Calculations on AsIn4P3 in P-43m with r2SCAN+rVV10 yield an isochoric specific heat at 298 K of 0.291 J/(g K).
With r²SCAN, we obtain for InGaS3 in P61 an isochoric specific heat at 298 K of 0.400 J/(g K).
With r2SCAN+rVV10, we obtain for FeC6H2O4N2·2H2O in P-1 an isochoric specific heat at 298 K of 0.931 J/(g K).
Calculations on AgO3Sb in C2/m with r²SCAN yield an isochoric specific heat at 298 K of 0.348 J/(g K).
Calculations on Fe2MnO24P6Sb2 in R-3 with r2SCAN+U yield an isochoric specific heat at 298 K of 0.577 J/(g K).
Calculations on CuLuS2 in P3m1 with r²SCAN yield an isochoric specific heat at 298 K of 0.304 J/(g K).
Calculations on CoMnV4O12 in P1 with r2SCAN+U yield an isochoric specific heat at 298 K of 0.646 J/(g K).
Calculations on O8P2Pb3 in C2/c with r²SCAN yield an isochoric specific heat at 298 K of 0.289 J/(g K).